MgNi2Ga (space group P4/mmm) by DFT-r2SCAN (remark: doubtful) => energy relative to the Fm-3m order 15.97 meV/atom
tetragonal Cs₂LuInI₆ (space group No. 123), P4/mmm order with 33% unlike pairs by WC (remark: doubtful: it includes the strain energy of another functional's geometry) => energy relative to the Fm-3m order 75.09 meV/atom
tetragonal barium magnesium tungstate (Ba₂MgWO₆) (space group No. 123), P4/mmm order with 33% unlike pairs by DFT-PBEsol => energy relative to the Fm-3m order 194.9 meV/atom
tetragonal Cs₂LiLuI₆ (space group No. 123), P4/mmm order with 33% unlike pairs by DFT-HSE06 => energy relative to the Fm-3m order 55.93 meV/atom
tetragonal ordered Sr₃Al₀.₅Ga₀.₅O (space group No. 123), P4/mmm order with 33% unlike pairs by DFT (LDA) (remark: doubtful: it includes the strain energy of another functional's geometry) => energy relative to the Fm-3m order -0.552 meV/atom
tetragonal Pd₂AuTl (space group No. 131) by WC (remark: doubtful: it includes the strain energy of another functional's geometry) => energy relative to the Fm-3m order 30.54 meV/atom
tetragonal Ba₂ZrGeO₆ (space group No. 123), P4/mmm order with 67% unlike pairs by DFT-HSE06 => energy relative to the Fm-3m order 29.81 meV/atom
tetragonal Pt₆CuSb (space group No. 123), P4/mmm order with 67% unlike pairs by DFT-HSE06 (remark: doubtful: it includes the strain energy of another functional's geometry) => energy relative to the Fm-3m order 3.276 meV/atom
cubic ordered Mg₀.₅Zn₀.₅Pd (space group No. 221) by r²SCAN+SOC => energy relative to the Fm-3m order 3.361 meV/atom
tetragonal CrPt₆Cu (space group No. 123), P4/mmm order with 33% unlike pairs by BEEF-vdW (remark: doubtful: it includes the strain energy of another functional's geometry) => energy relative to the Fm-3m order -15.71 meV/atom
tetragonal YPd₂Bi (space group No. 123), P4/mmm order with 33% unlike pairs by DFT (LDA) (remark: doubtful: it includes the strain energy of another functional's geometry) => energy relative to the Fm-3m order 112.7 meV/atom
cubic RhCoAl₂ (space group No. 221) by WC (remark: doubtful: it includes the strain energy of another functional's geometry) => energy relative to the Fm-3m order -14.62 meV/atom
Ca6SnSiO2 (space group P4/mmm), P4/mmm order with 33% unlike pairs by vdW-DF-C09 (remark: doubtful: it includes the strain energy of another functional's geometry) => energy relative to the Fm-3m order -3.649 meV/atom
tetragonal Cs₂PbHgCl₆ (space group No. 123), P4/mmm order with 33% unlike pairs by AM05 (remark: doubtful: it includes the strain energy of another functional's geometry) => energy relative to the Fm-3m order 5.160 meV/atom
tetragonal Cs₂KYBr₆ (space group No. 123), P4/mmm order with 67% unlike pairs by DFT-HSE06 => energy relative to the Fm-3m order 47.14 meV/atom
tetragonal GdAg₂In (space group No. 123), P4/mmm order with 33% unlike pairs by DFT-HSE06 (remark: doubtful: it includes the strain energy of another functional's geometry) => energy relative to the Fm-3m order 203.6 meV/atom